Calculated properties

Task: estimate the rev-vdW-DF2 result for aluminum niobium carbide (Al4NbC4) in P-3m1.
Answer: density of states within about 0.4 eV of the Fermi level 0.136 states/eV per atom

Task: estimate the PBEsol result for intermetallic RuCoAl2 in I4mm.
Answer: density of states within about 0.4 eV of the Fermi level 0.535 states/eV per atom and energy relative to the P4/mmm order with 33% unlike pairs -8.066 meV/atom

Q: What does LDA give for HfZrMo4N6 in C2/m (on the lattice of HfZrTi4N6)?
A: The density of states within about 0.4 eV of the Fermi level is 0.510 states/eV per atom.

Task: estimate the PBE result for TaWMo2Si8 in I-4m2 (+1% biaxial strain in the (001) plane) (remark: doubtful: the average over energy may be far from the value at the Fermi level itself, and can even change the other way).
Answer: density of states within about 0.4 eV of the Fermi level 0.248 states/eV per atom